DFT results

m-hafnium oxide, complex formed by a H interstitial defect and a substitutional La impurity at the Hf site, total magnetization (μB): 1 for q = +1, 0 for q = 0, metastable minimum for q = 0 by DD-r2SCAN (remark: the host also self-traps holes; such values missed their lab check) => vertical photoionization energy (hole release from charge +1) 2.64 eV